[r2SCAN] hexagonal KLaF4 (space group P-6, #174): Wulff-averaged surface energy = 0.58 J/m^2, largest {hkl} Wulff area fraction = 30 %, degree of flatness of the equilibrium particle shape = 1, particle elongation (Gibbs–Wulff construction) = 1.09, sphericity (Wulff construction) = 0.97, formation energy of a 5-nanometer particle = -3.951 eV/atom
[r2SCAN] thallium lanthanum oxide TlLa2O2 (space group I4/mmm, #139): Wulff-averaged surface energy = 0.67 J/m^2, degree of flatness of the equilibrium particle shape = 1.23, particle elongation (Gibbs–Wulff construction) = 1, formation energy of a 5-nanometer particle = -2.524 eV/atom
[r²SCAN+rVV10] aluminum oxide Al6O (space group P3m1, #156): Wulff-averaged surface energy = 1.13 J/m^2, largest {hkl} Wulff area fraction = 28 %, degree of flatness of the equilibrium particle shape = 1.21, sphericity (Wulff construction) = 0.90, formation energy of a 5-nanometer particle = -0.595 eV/atom
[r2SCAN] lithium magnesium hafnium boride LiMgHf2B6 (space group P21/m, #11): Wulff-averaged surface energy = 1.34 J/m^2, largest {hkl} Wulff area fraction = 60 %, degree of flatness of the equilibrium particle shape = 3.82, particle elongation (Gibbs–Wulff construction) = 1.02, sphericity (Wulff construction) = 0.70, formation energy of a 5-nanometer particle = -0.543 eV/atom
[r2SCAN] bismuth oxide BiO2 (space group P21/c, #14): Wulff-averaged surface energy = 0.54 J/m^2, largest {hkl} Wulff area fraction = 42 %, degree of flatness of the equilibrium particle shape = 1.42, particle elongation (Gibbs–Wulff construction) = 1.24, sphericity (Wulff construction) = 0.86, formation energy of a 5-nanometer particle = -1.013 eV/atom
[PBEsol] zirconium nitride Zr3N4 (space group P21/m, #11): Wulff-averaged surface energy = 1.15 J/m^2, largest {hkl} Wulff area fraction = 42 %, degree of flatness of the equilibrium particle shape = 1.53, particle elongation (Gibbs–Wulff construction) = 1.02, sphericity (Wulff construction) = 0.85, formation energy of a 5-nanometer particle = -1.501 eV/atom
[r2SCAN] aluminum fluoride AlF3 (space group P-1, #2) (remark: with most of the surface rearranged): Wulff-averaged surface energy = 0.74 J/m^2, largest {hkl} Wulff area fraction = 54 %, degree of flatness of the equilibrium particle shape = 2.05, particle elongation (Gibbs–Wulff construction) = 1.17, sphericity (Wulff construction) = 0.77, formation energy of a 5-nanometer particle = -3.758 eV/atom
[PBEsol] Fe2GaTe (space group P63/mmc): Wulff-averaged surface energy = 0.54 J/m^2, degree of flatness of the equilibrium particle shape = 1, particle elongation (Gibbs–Wulff construction) = 2.32, sphericity (Wulff construction) = 0.85, formation energy of a 5-nanometer particle = 0.040 eV/atom
[r2SCAN] cerium niobium oxide CeNbO4 (space group I41/amd, #141): Wulff-averaged surface energy = 0.73 J/m^2, largest {hkl} Wulff area fraction = 44 %, degree of flatness of the equilibrium particle shape = 1, particle elongation (Gibbs–Wulff construction) = 1.5, sphericity (Wulff construction) = 0.89, formation energy of a 5-nanometer particle = -3.207 eV/atom
[r2SCAN] RbMo26Bi4 intermetallic (space group P4/mmm, #123): Wulff-averaged surface energy = 0.62 J/m^2, largest {hkl} Wulff area fraction = 79 %, degree of flatness of the equilibrium particle shape = 6.94, particle elongation (Gibbs–Wulff construction) = 1, sphericity (Wulff construction) = 0.52, formation energy of a 5-nanometer particle = 0.207 eV/atom
[r2SCAN] sodium yttrium iridium silicide Na2YIr4Si4 (space group I4/mmm, #139): Wulff-averaged surface energy = 0.63 J/m^2, largest {hkl} Wulff area fraction = 69 %, degree of flatness of the equilibrium particle shape = 4.64, particle elongation (Gibbs–Wulff construction) = 1, sphericity (Wulff construction) = 0.64, formation energy of a 5-nanometer particle = -0.666 eV/atom
[r2SCAN] tantalum oxide Ta4O5 (space group Cmmm, #65): Wulff-averaged surface energy = 1.30 J/m^2, largest {hkl} Wulff area fraction = 52 %, degree of flatness of the equilibrium particle shape = 2.09, particle elongation (Gibbs–Wulff construction) = 1.23, sphericity (Wulff construction) = 0.80, formation energy of a 5-nanometer particle = -2.232 eV/atom